{"compound": "6-atom In cluster on α-cristobalite SiO2(101) with 4.9 F per 100 Å²", "system": "best structure from the search, no reaction with the substrate", "method": "rev-vdW-DF2", "remark": "the same calculation in r2SCAN+rVV10 missed its lab check; rests on an intact structure that is metastable against reacting with the surface", "energy to split into adsorbed clusters of 3 and 3 atoms [eV]": 2.94}
{"compound": "cluster of 6 Ta atoms on Cu(111)", "system": "best structure from the search, no reaction with the substrate", "method": "r2SCAN+rVV10", "remark": "this method missed its lab check; a larger cell may hold a lower, longer shape; rests on an intact structure that is metastable against reacting with the surface", "energy to split into adsorbed clusters of 3 and 3 atoms [eV]": 3.28}